With r2SCAN, we obtain for Si₃N₄ in P6₃/m (β-Si₃N₄ type, pure shear stress on the (0001) plane in the [1̄21̄0] direction) a shortest Si–N bond length at peak stress among bonds present in the unstrained crystal of 1.71 Å and a length of the longest original Si–N bond at the stress maximum of 1.81 Å.
Calculations on gaseous Si(NMe2)2(OEt)⁻ (singlet, anion of: bis(dimethylamido)(ethoxo)silicon) with ωB97X-D3(BJ) yield a center-to-ligand d_min(Si–N) of 1.799 Å, a maximum Si–N distance (central atom to ligand) of 1.830 Å, a silicon–oxygen distance of 1.753 Å, a N-Si-N bond angle of 97 degrees, a smallest N–Si–O valence angle of 93 degrees and a largest ∠N–Si–O of 103 degrees.